Computed values

According to strained cells' stresses (r2SCAN), Ba5OS4 in No. 166 (temperature: 900, bands: hse06, carriers: electrons, doping: 19) has a P-wave modulus M as provided to AMSET of 78 GPa.

According to r2SCAN+rVV10, YWN2 in No. 2 (temperature: 300, grain: 20) has a κ_L along c at 300 K (r2SCAN-BTE) of 13.52 W/(m·K).

At the DFT (r2SCAN) level, the (12-32) surface plane of In3CrF6 in No. 148 shows a surface energy γ of 0.18 J/m^2.

At the G0W0 from r2SCAN (with r2SCAN's spin-orbit coupling added) level, InAsSe in No. 12 shows a smallest direct bandgap in single-shot GW (G₀W₀) with spin–orbit effects of 0.83 eV and a theoretical E_g,dir − E_g (G0W0+SOC) of 0.03 eV.

At the phonons alone in r2SCAN, at 300 K level, ScZr7 in Immm shows an electron mean free path λ at 300 K (r2SCAN, with any SOC correction) of 5.2 nm and a ρ_ph(300 K) of 60.48 uOhm cm.

According to HISS, chalcopyrite BeSnAs2 has a band gap calculated with HISS of 1.58 eV and a theoretical HISS minimum direct gap minus fundamental gap of 0.20 eV.

At the r2SCAN+rVV10 level, the (310) surface plane of Al4Sb3As in No. 215 shows a surface energy γ of 0.91 J/m^2.

According to r2SCAN+rVV10, In5As3Se3 in No. 8 (temperature: 300) has a highest principal lattice thermal conductivity (LTC) at 300 K from an r2SCAN phonon BTE calculation of 5.77 W/(m·K), a lattice contribution to the thermal conductivity at 300 K (directional average, single isotope per element, r2SCAN + BTE) of 5.11 W/(m·K), a proportion of heat-carrying phonon scattering due to four-phonon interactions in an r2SCAN BTE calculation at 300 K of 11.0 %, a mean free path above which phonons carry half of the heat at 300 K (Boltzmann transport, r²SCAN) of 112.6 nm, an aa component of the lattice thermal conductivity tensor at 300 K (BTE with r2SCAN force constants) of 5.47 W/(m·K) and a b-axis κ_l at T = 300 K obtained by solving the BTE with the r²SCAN functional of 4.12 W/(m·K).